Simulation summary

We ran SevenNet-0 (machine-learned potential) on Sr2HfTiO6 [P4mm] and found that its volume is 13 Å³/atom.
We ran rigid-ion Morse (force field) on Ca3ZrTi2O9 [P4/mmm] (remark: without LO-TO splitting) and found that its highest zone-center phonon is 1118 cm-1.
When Ga4As3Sb [Amm2] is calculated with PBEsol, the bulk modulus is 64 GPa.
We ran LDA on SrAl2HfO6 [I-42m] and found that its volume is 10 Å³/atom.
We ran mBJ on YAlGa2N4 [I-4] and found that its electron effective mass is 0.32 m_e.
We ran LDA on B2 MgAg and found that its formation energy is -0.3 eV/atom. In the lab, it shows a formation enthalpy of -37 kJ/mol.
We ran PBE on Co3PdSi4 [R3] (+1% equibiaxial strain in (10-10)) and found that its density of states within about 0.2 eV of the Fermi level is 0.429 states/eV per atom.
When TaNbTe5 [Pm] is calculated with PBE, the density of states within about 0.2 eV of the Fermi level is 0.767 states/eV per atom.
When AuTe2I [Pmma] (+4.5% shear deformation between [010] and [100]) is calculated with r2SCAN, the energy relative to the unstrained cell is 0.724 meV/atom and the shear stress is 0.156 GPa.
When WSSe [P-3m1] (-1.5% equibiaxial strain in (0001)) is calculated with GFN1-xTB (tight binding), the energy relative to the unstrained cell is 5.720 meV/atom and the mean in-plane stress, positive in tension is -3.474 GPa.
We ran PBEsol on YAlN2 [R-3m] and found that its static dielectric constant is 34.
When Pb3Nb2SnO9 [Cm] is calculated with PBEsol, the volume is 15 Å³/atom.
When InGa2Al3Sb6 [Pm] is calculated with r2SCAN, the hole mass (harmonic mean over directions) is 0.144 m_e.
When Ba2ZrTiO6 [P4/mmm] (uniaxially strained by +0.5% along [001]) is calculated with MACE-MPA-0 (machine-learned potential), the energy relative to the unstrained cell is 0.261 meV/atom and the uniaxial stress, positive in tension is 1.163 GPa.
We ran GFN1-xTB (tight binding) on SbB7P8 [P-6m2] and found that its volume is 17 Å³/atom.
We ran B3LYP on InGa3Sb4 [P-43m] (-2.25% equibiaxial strain in (111)) (remark: doubtful: the run may have ended in a false, metastable or unconverged electronic or spin state) and found that its theoretical smallest direct gap is 0.596 eV. In experiments on unstrained Ga0.75In0.25Sb (alloy, F-43m), the band gap is 0.5 eV (polycrystal, 300 K, electrical and optical).
We ran PBEsol on MnAg [Pm-3m] (cell parameters taken from CdAg) and found that its magnetic moment is 2.1 μB/atom.
We ran LDA on HfSnPtSe6 [P3m1] (uniaxially strained by +1% along [1-100]) and found that its volume is 23 Å³/atom.
We ran rev-vdW-DF2 on Ge2SbGaTe5 [P3m1] and found that its lattice constant a is 4.195 Å, its lattice constant c is 16.77 Å, its density is 6.334 g/cm³ and its mean distance to the nearest neighbour is 2.928 Å.
We ran r2SCAN on a sheet of HfZrS4 (ε = +3.6% along the shortest lattice translation, zero transverse strain) and found that its theoretical smallest direct gap is 1.701 eV.
When NbWSe4 [P-3m1] (-2.4% equibiaxial strain in (0001)) is calculated with optB88-vdW, the density of states within about 0.4 eV of the Fermi level is 0.425 states/eV per atom.
When NaAgIn2S4 [C2/m] (at p = 1 GPa) is calculated with PBEsol, the lattice constant a is 14.52 Å, the lattice constant b is 3.747 Å, the lattice constant c is 6.438 Å, the density is 5.114 g/cm³ and the mean distance to the nearest neighbour is 2.648 Å.
When Sc2AlGaSb4 [P3m1] is calculated with PBEsol (remark: doubtful), the electron effective mass is 1.08 m_e.
We ran PBE on CoPd2Ni3 [Amm2] (-1.2% equibiaxial strain in (001)) and found that its theoretical band gap is 0.0 eV.
When AgTlB4C4 [P2/m] is calculated with PBE, the formation energy is 0.3 eV/atom.
We ran r2SCAN on Al2RuFeO6 [C2/m] and found that its mean distance from the Al site to its first shell of neighbours is 1.762 Å.
We ran CHGNet 0.3.0 (machine-learned potential) on CaCdCo4O8 [F-43m] and found that its longitudinal speed of sound in a polycrystal is 4.566 km/s, its transverse speed of sound in a polycrystal is 1.965 km/s and its elastic Debye temperature is 296.9 K.
When TiVC2 [Imma] is calculated with SevenNet-l3i5 (machine-learned potential), the bulk modulus is 253 GPa.
We ran PBE on SrZrPt2Bi2 [R3m] (+0.75% biaxial strain in the (0001) plane) and found that its volume is 27 Å³/atom.
We ran PBEsol on MgZn2O3 [P3m1] (at 16 GPa) and found that its lattice constant a is 3.130 Å, its lattice constant c is 7.599 Å, its density is 5.231 g/cm³ and its mean distance to the nearest neighbour is 1.908 Å.
We ran PBEsol on SnSi3O8 [C2/m] and found that its electron effective mass is 0.37 m_e.
We ran PBE on 2H-gallium antimonide and found that its bulk modulus is 45 GPa. Experimentally, GaSb (zincblende, F-43m) has a bulk modulus of 56.35 GPa (single crystal, 300 K).